Calculated properties

| Compound | Space group | Method | Volume [Å³ per atom] |
|---|---|---|---|
| tetragonal B1 In2 Sb3 | I-4m2 | PBEsol | 28 |
| FeCoPd2AsP | I212121 | MACE-MPA-0 (machine-learned potential) | 13 |
| monoclinic Al8 Mo2 W1 | C2/m | MACE-MPA-0 (machine-learned potential) | 15 |
| HfTaTeSSe2 | C2/m | rev-vdW-DF2 | 24 |